Computed values

Q: What does ωB97X-D3(BJ) give for gaseous C6F12O (name: perfluoro(2-methyl-3-pentanone))?
A: The Hirshfeld charge q(F) per atom is -0.07 e, the min. signed Hirshfeld charge on one C atom is 0.04 e, the most positive stockholder (Hirshfeld) charge of any C atom is 0.23 e and the net atomic charge of oxygen in the Hirshfeld scheme is -0.17 e.

Task: estimate the ωB97X-D3(BJ) result for gaseous C6F14 (name: perfluorohexane).
Answer: Hirshfeld charge q(F) per atom -0.07 e, min. signed Hirshfeld charge on one C atom 0.13 e and most positive stockholder (Hirshfeld) charge of any C atom 0.22 e

Task: estimate the ωB97X-D3(BJ) result for gaseous S2F2 (name: disulfur difluoride).
Answer: Hirshfeld charge q(F) per atom -0.14 e and Hirshfeld charge q(S) per atom 0.14 e

Q: What does ωB97X-D3(BJ) give for gaseous CF3OO⁻ (singlet, anion of: trifluoromethylperoxyl radical)?
A: The Hirshfeld charge q(F) per atom is -0.14 e, the net atomic charge of carbon in the Hirshfeld scheme is 0.20 e, the min. signed Hirshfeld charge on one O atom is -0.53 e and the most positive stockholder (Hirshfeld) charge of any O atom is -0.22 e.

Q: What does ωB97X-D3(BJ) give for gaseous (SiF3)2O (name: hexafluorodisiloxane)?
A: The Hirshfeld charge q(F) per atom is -0.17 e, the Hirshfeld charge q(Si) per atom is 0.69 e and the net atomic charge of oxygen in the Hirshfeld scheme is -0.34 e.

Task: estimate the ωB97X-D3(BJ) result for gaseous (COF)2⁻ (doublet, anion of: oxalyl fluoride).
Answer: Hirshfeld charge q(F) per atom -0.16 e, Hirshfeld charge q(C) per atom 0.04 e, Hirshfeld charge q(O) per atom -0.38 e, Hirshfeld spin population on each F atom 0.03, Hirshfeld spin population on each C atom 0.23 and Hirshfeld spin population on each O atom 0.24

Q: What does ωB97X-D3(BJ) give for gaseous C6HF5 (name: pentafluorobenzene)?
A: The Hirshfeld charge q(F) per atom is -0.05 e, the minimum Hirshfeld atomic charge among C atoms with no attached H is 0.04 e, the maximum Hirshfeld charge q of an individual C atom lacking a bond to H is 0.05 e and the Hirshfeld charge of the CH group is 0.01 e.

Q: What does ωB97X-D3(BJ) give for gaseous c-C4H6F2⁺ (doublet, cation of: 1,1-difluorocyclobutane)?
A: The Hirshfeld charge q(F) per atom is 0.04 e, the charge from Hirshfeld population analysis on the C atom with no H attached is 0.27 e, the lowest net Hirshfeld charge on any CH2 fragment is 0.16 e, the most positive CH2 group charge (Hirshfeld) is 0.30 e, the Hirshfeld spin population on each F atom is 0.08 and the Hirshfeld spin population of the carbon atom with no attached hydrogen is 0.23.